Simulation summary

* Zr3IrRhAuZn3 (P3), neutral zinc vacancy (V_Zn), 27-atom cell, from the pure elements: HSE06 hybrid DFT (remark: doubtful: it includes the strain energy of another functional's geometry) defect formation energy 1.76 eV
* bismuth selenide (R-3c), neutral interstitial oxygen (O_i), 30-atom cell, Se-rich: DFT (PBEsol) defect formation energy -0.52 eV